Calculated properties

Q: What does GGA-PBEsol give for the (100) face of tetragonal Mn2Hg5 (#127) (9.7 Å film)?
A: The density of states within about 0.2 eV of the Fermi level is 0.632 states/eV per atom, the spin polarisation near the Fermi level is -43.34 % and the largest spin moment on one atom is 3.967 μB.

Task: estimate the GGA-PBEsol result for orthorhombic Pd3Ag4 (#71).
Answer: density of states within about 0.2 eV of the Fermi level 0.364 states/eV per atom

Q: What does rVV10 give for a nanosheet of triclinic MnS5F (#1) (1 layer)?
A: The density of states within about 0.2 eV of the Fermi level is 0.294 states/eV per atom, the spin polarisation near the Fermi level is 17.12 % and the largest spin moment on one atom is 3.453 μB.

Q: What does GGA-PBEsol give for the (010) face of monoclinic Sr5AgO6 (#12) (15.8 Å film)?
A: The density of states within about 0.2 eV of the Fermi level is 0.260 states/eV per atom.